DFT results

| formula | method | static powder SHG coefficient [pm/V] | maximum static SHG coefficient for parallel polarizations [pm/V] |
|---|---|---|---|
| kesterite SnZnNa2S4 | r2SCAN, static, by perturbation theory | 10.73 | 14.66 |